Calculations on the aqueous cleavage of the Si-Cl bond of SiCl(OH)2-Cl by water (helped by HF) (3 further explicit waters, etchant at 1 mol/L, associative path) with ωB97M-V/SMD//B3LYP-D4 (remark: this method missed its lab check) yield a Gibbs free energy of activation ΔG‡ at 25 °C for the greatest climb from the reactants or any previously reached minimum of 44.8 kJ mol⁻¹, a base-10 logarithm of the per-bond Eyring rate in s⁻¹ at 25 °C and an etchant concentration of 1 mol L⁻¹ of 5.0 and a log10 k<sub>Eyring</sub> (second order, per bond, k in L mol⁻¹ s⁻¹, dilute limit, 25 °C) of 5.0.
Calculations on the gas-phase ion-pair formation e⁻ + dmp → CH2NMe2⁻ + C2H4⁺ + e⁻ (parent molecule: 3-dimethylaminopropyl radical) with ωB97M-V//ωB97X-D3(BJ) (remark: not checked against measurements) yield a 0 K thermochemical limit for the reaction of 11.16 eV.
With ωB97X-D3(BJ), we obtain for gaseous InMe2(NEt2)⁺ (doublet, cation of: (diethylamido)dimethylindium) a Hirshfeld charge on In of 0.68 e, a sum of Hirshfeld atomic charges within each CH3 ligand of -0.07 e, a Hirshfeld charge on the NEt2 ligand of 0.47 e, a Hirshfeld N<sub>α</sub> − N<sub>β</sub> for the In atom of 0.01, a Hirshfeld spin population of each methyl group bound to the central atom of 0.01 and a Hirshfeld ρ<sub>spin</sub>(NEt2) of 0.96.
Calculations on an O atom (bonded to 3 Ga; 3.97 Å from the defect) at interstitial H (charge +1; as a hydroxyl; nearest metals Ga at 2.5 Å, Ga at 2.5 Å, Ga at 2.7 Å, Ga at 2.8 Å and Ga at 3.1 Å) in amorphous In-Ga-O with In:Ga = 1:5 with r2SCAN meta-GGA (remark: such values missed their lab check; a learned potential made the glass) yield a ¹⁷O NMR quadrupolar coupling parameter C_Q of 5.38 MHz and an electric-field-gradient (EFG) asymmetry η of 0.11.
With r2SCAN meta-GGA, we obtain for an O atom (neighbours Zn at 1.89 Å (which has 3 O), Zn at 1.96 Å (4 O), In at 2.08 Å (3 O); 4.04 Å from the defect) at an O vacancy (charge +1; the missing O was bonded to 2 In and 1 Zn; nearest metals In at 2.1 Å, Zn at 2.5 Å, In at 2.5 Å, Ga at 3.1 Å and Ga at 3.6 Å) in InGaZnO<sub>4</sub> (amorphous, low density, 4.75 g/cm³) (remark: not checked against measurements; a learned potential made the glass; this form is never the stable one in HSE06) a ¹⁷O isotropic hyperfine coupling constant of -53.9 MHz, a smallest-magnitude ¹⁷O A-tensor principal component of -42.3 MHz, a ¹⁷O HFC tensor principal value of intermediate magnitude of -42.4 MHz and a ¹⁷O hyperfine coupling A<sub>zz</sub> (largest-magnitude principal value) of -76.9 MHz.
With rev-vdW-DF2, we obtain for the elementary step CHC* → C2* + H* at the N/Ti-terminated (100) surface of TiN a breaking C-H bond distance at the TS of 1.33 Å, a magnitude of the imaginary frequency at the transition state in the rigid-slab approximation of 1087 1/cm, a Q<sub>ads</sub>^TS (Bader, net) of -0.77 e and a ΔZPE‡ (forward) of -0.15 eV.
Calculations on the gas-phase dissociative electron attachment e⁻ + Mn(allyl)2 → Mn(allyl)⁻ + allyl with r²SCAN-D4//ωB97X-D3(BJ) (remark: not checked against measurements; a ground state's spin is unsure) yield a 0 K thermochemical limit for the reaction of 1.85 eV.
Calculations on the gas-phase dissociative ionization e⁻ + GaF3(PMe3) → GaF2(PMe3) + F⁺ + 2 e⁻ with PBE0-D3(BJ)//ωB97X-D3(BJ) (remark: not checked against measurements) yield a 0 K thermochemical limit for the reaction of 22.92 eV.